Computed values

| compound | system | functional | remark | result |
|---|---|---|---|---|
| polar orthorhombic HfO$_2$ (space group 29) with cation-site Sc at 6.25% and compensating O vacancies on 1.56% of the O sublattice | (001) film, -2% biaxial strain, Hf$_{30}$Sc$_2$O$_{63}$ SQS cell, single domain, axis 1 = long axis, axis 3 ∥ P (fluorite reference) | r²SCAN+rVV10 | not checked against measurements | elastic constant C44 95 GPa; elastic constant C55 102 GPa; elastic constant C66 145 GPa |
| ZrO$_2$ (polar orthorhombic, No. 29) doped with La on 12.5% of cation sites and F on 6.25% of anion sites | zero stress, single Zr$_{28}$La$_4$O$_{60}$F$_4$ SQS, single domain, axis 1 ∥ long axis, axis 3 ∥ P (fluorite reference) | hybrid DFT (HSE06) | not checked against measurements | elastic constant C11 264 GPa; elastic constant C22 343 GPa; elastic constant C33 354 GPa; elastic constant C23 127 GPa; elastic constant C13 86 GPa; elastic constant C12 105 GPa |
| amorphous InGaZnO$_4$ | O atom (bonded to 2 In and 1 Ga; to 3 In and 1 Ga without the defect; 3.90 Å from the defect) at interstitial H (charge +1; as a hydroxyl; nearest metals Ga at 2.4 Å, Ga at 2.5 Å, In at 2.5 Å, In at 2.6 Å and Zn at 3.3 Å) | LAK on r²SCAN geometries | such values missed their lab check; a learned potential made the glass | quadrupole coupling C_Q of ¹⁷O -2.89 MHz |
| wurtzite AlN (10$\bar{1}$0) slab model (space group P63mc, 4 cation layers, no substrate) | no adsorbates | r²SCAN+rVV10 | not checked against measurements | surface stress along the cell's 3.10 Å edge (positive if tensile) -2.79 N/m; surface stress perpendicular to the cell's 3.10 Å edge (positive if tensile) -1.08 N/m; magnitude of the shear surface stress along the cell's 3.10 Å edge 0.00 N/m |